First-principles data

## orthorhombic AlScCTe (space group Pna21)
r2SCAN meta-GGA results
maximum thickness-mode coupling k_t² for longitudinal bulk acoustic waves: 5.5 %
highest longitudinal piezoelectric charge constant: 10.8 pC/N
largest e_33 over all crystal orientations: 1.34 C/m²
largest thin-film transverse piezoelectric coefficient e31,f: 0.56 C/m²
maximum longitudinal piezoelectric voltage coefficient: 51.6 mV m/N
max. harvester FoM e31,f²/ε: 1.3 GPa

## tetragonal Al3Co2Mn5V2 (space group I-4m2)
r2SCAN meta-GGA results
ΔH_f: -0.31 eV per atom

## tetragonal La2Ba3Te10 (space group I4/mmm)
rev-vdW-DF2 results
ΔH_f: -1.27 eV per atom

## ScZr2N2S2 (space group R-3m), spin-orbit: if heavy
r²SCAN with the coupling to phonons results
Sommerfeld coefficient γ (r2SCAN, SOC-corrected where applicable): 5.68 mJ/(mol K²)